{"compound": "orthorhombic KLiTiF6", "space_group": "Pnma, no. 62", "method": "r2SCAN meta-GGA", "E_f [eV atom⁻¹]": -3.52}
{"compound": "tetragonal Cs2CoF5", "space_group": "P4/mmm, no. 123", "method": "HSE06 hybrid DFT", "E_f [eV atom⁻¹]": -2.65}
{"compound": "TiCrC2", "space_group": "R-3m", "method": "GGA-PBEsol", "E_f [eV atom⁻¹]": -0.43}
{"compound": "tetragonal Li5PS", "space_group": "P4/mmm, no. 123", "method": "HSE06 hybrid DFT", "calculated minimum direct band gap [eV]": 2.86}
{"compound": "beta′-AgZn", "space_group": "Pm-3m", "method": "r2SCAN meta-GGA", "theoretical density [g/cm³]": 9.27, "E_coh per atom [eV atom⁻¹]": 2.19, "total DOS at the Fermi energy [per eV per atom]": 0.235}
{"compound": "tetragonal Zr8Ru3Zn", "space_group": "P4/mmm, no. 123", "method": "r2SCAN meta-GGA", "E_f [eV atom⁻¹]": -0.39}
{"compound": "tetragonal Ni2RhP", "space_group": "I-4, no. 82", "method": "r2SCAN meta-GGA", "remark": "the magnetic order is undecided", "largest local moment [μB]": 0.46, "μ_0M_s [T]": 0.00, "magnitude of the spin polarization at the Fermi level [%]": 0.00, "energy gain of the FM state over the most stable alternative spin configuration [meV per magnetic atom]": -3}
{"compound": "Rb2LiFeF6", "space_group": "Fm-3m", "system": "double counting: following, bands: pbesol, kelvin: 600", "method": "PBEsol+DMFT at 600 K, paramagnetic", "largest long-time local moment (z component, paramagnetic DMFT) [μB]": 4.82, "largest equal-time local moment along one axis in DMFT [μB]": 4.83}
{"compound": "Y3VO6", "space_group": "R-3", "method": "HSE06 hybrid DFT", "calculated minimum direct band gap [eV]": 3.11}
{"compound": "orthorhombic AgGaTeSe", "space_group": "I212121, no. 24", "method": "r2SCAN meta-GGA", "net magnetization [μB/atom]": 0.00}
{"compound": "orthorhombic BiInSeS2", "space_group": "Pnma, no. 62", "method": "r2SCAN meta-GGA", "shear modulus [GPa]": 14, "elastic modulus (E) [GPa]": 36}
{"compound": "monoclinic Zr2CoP", "space_group": "P21/m, no. 11", "method": "r2SCAN meta-GGA", "E_f [eV atom⁻¹]": -0.96}
{"compound": "(430)-oriented orthorhombic As4S3 surface", "space_group": "Pnma, no. 62", "method": "r2SCAN+rVV10", "surface energy per unit area [J/m^2]": 0.17}
{"compound": "(100)-oriented cubic GdNi7O12 surface", "space_group": "Im-3, no. 204", "method": "r2SCAN meta-GGA", "surface energy per unit area [J/m^2]": 1.60}
{"compound": "CuAu-ordered GaAlAs2", "method": "r2SCAN meta-GGA", "E_f [eV atom⁻¹]": -0.54}
{"compound": "rhombohedral SrGe(BO3)2", "space_group": "R-3, no. 148", "method": "the RPA on formation and cohesion (on r2SCAN's orbitals)", "E_coh (RPA) [eV atom⁻¹]": 5.77, "ΔEf^RPA [eV atom⁻¹]": -2.635}
{"compound": "In2GeSe", "space_group": "I-42d", "system": "(211) surface", "method": "r2SCAN meta-GGA", "surface energy per unit area [J/m^2]": 0.54}
{"compound": "tetragonal LiAlGeS4", "space_group": "I-4, no. 82", "method": "r2SCAN meta-GGA", "theoretical density [g/cm³]": 2.54, "energy above the convex hull of competing phases [meV/atom]": 9, "E_coh per atom [eV atom⁻¹]": 3.99}
{"compound": "hexagonal InAlO3", "space_group": "P63/mmc, no. 194", "system": "gap: G0W0, wavelength: 589, thickness: 500", "method": "r2SCAN meta-GGA", "calculated Kane parameter Ep for the transition across the lowest direct bandgap [eV]": 3.08}
{"compound": "(110)-oriented orthorhombic HfP2S6 surface", "space_group": "Fdd2, no. 43", "method": "r2SCAN meta-GGA", "ionization energy [eV]": 6.18}
{"compound": "monoclinic OsPS", "space_group": "P21/c, no. 14", "method": "r2SCAN+rVV10", "bulk modulus B [GPa]": 212}
{"compound": "hexagonal Li2Pd", "space_group": "P6/mmm, no. 191", "method": "r2SCAN meta-GGA", "net magnetization [μB/atom]": 0.00}
{"compound": "rhombohedral Fe4Co8GaSi3", "space_group": "R-3m, no. 166", "method": "r2SCAN meta-GGA", "theoretical density [g/cm³]": 7.96, "energy above the convex hull of competing phases [meV/atom]": -3, "E_coh per atom [eV atom⁻¹]": 4.97, "total DOS at the Fermi energy [per eV per atom]": 0.15}
{"compound": "tetragonal BaSrTi2O6", "space_group": "P4/mmm, no. 123", "method": "r2SCAN+U", "net magnetization [μB/atom]": 0.00}
{"compound": "(110)-oriented tetragonal Pd8In surface", "space_group": "I4/mmm, no. 139", "method": "r2SCAN meta-GGA", "surface energy per unit area [J/m^2]": 1.67}
{"compound": "monoclinic Mg2Si5N8", "space_group": "Cc, no. 9", "method": "diffusion Monte Carlo on cohesion (with LDA's fixed nodes)", "diffusion Monte Carlo cohesive energy [eV atom⁻¹]": 5.676}
{"compound": "monoclinic Cd2Zn2TeSe3", "space_group": "C2, no. 5", "method": "DD-RSH-CAM with spin-orbit coupling", "calculated minimum direct energy gap less the fundamental gap with the dielectric-dependent range-separated hybrid DD-RSH-CAM [eV]": 0.00}
{"compound": "Ba6Re2ON6", "space_group": "R-3", "method": "r2SCAN meta-GGA", "bulk modulus B [GPa]": 57}
{"compound": "monoclinic GaAl2P3", "space_group": "Cc, no. 9", "method": "HSE06 hybrid DFT", "calculated Eg [eV]": 2.29}
{"compound": "(101)-oriented orthorhombic Ti3GeO8 surface", "space_group": "C222, no. 21", "method": "r2SCAN+U", "ionization energy [eV]": 7.37}
{"compound": "rhombohedral YFe3", "space_group": "R-3m, no. 166", "method": "r2SCAN meta-GGA", "average volume per atom [Å³/atom]": 15.8}
{"compound": "tetragonal NaLiS", "space_group": "P4/nmm, no. 129", "method": "r2SCAN meta-GGA", "bulk modulus B [GPa]": 38}